Calculated properties

aqueous half-reaction [Ce(OH)(H2O)7]³⁺ + H⁺ + e⁻ ⇌ [Ce(H2O)8]³⁺
functional: LC-ωPBE-D3(BJ)/SMD//B3LYP-D4 with no outer waters
remark: the same calculation in ωB97M-V/SMD missed its lab check; the method's mean absolute error on like measurements is 0.44 V
standard redox potential (vs. SHE): 2.62 V

the reaction CH2CH* → C2H2* + H* on Sc/Si-terminated ScSi(010) (axes c < a < b)
functional: harmonic transition-state theory on RPBE//rev-vdW-DF2
base-10 logarithm of the forward reaction rate constant in s⁻¹ at 200 °C: -1.5
base-10 logarithm of the forward reaction rate constant in s⁻¹ at 300 °C: 0.8
base-10 logarithm of the forward reaction rate constant in s⁻¹ at 400 °C: 2.5

AlCl3 adsorbed on amorphous Si3N4 with 4.3 NH2 and 4.3 NH per nm², coverage 0.86 per nm², intact
functional: r²SCAN+rVV10
remark: one small patch, and a learned potential made the glass; the surface is metastable, as it has a lower form
substrate deformation energy E$_{def}$,sub: 0.58 eV
adsorbate preparation energy: 0.72 eV
E$_{int}$ between the deformed adsorbate and surface: -3.83 eV
adsorption energy contribution from nonlocal vdW correlation: -0.35 eV
adsorption-induced change in zero-point energy: 0.03 eV
top harmonic vibrational wavenumber of the adsorbate: 590 cm-1

the CsCl-type RuSi(110) / 6.7 F atoms per nm² / CsCl-type RuSi(110) junction, listed from the bottom up, close-packed rows parallel
functional: RPBE
remark: the same calculation in r2SCAN missed its lab check; an idealized interface; the parted faces rebuild; a lower structure may exist
lowest work of separation over all cuts: 1.33 J/m^2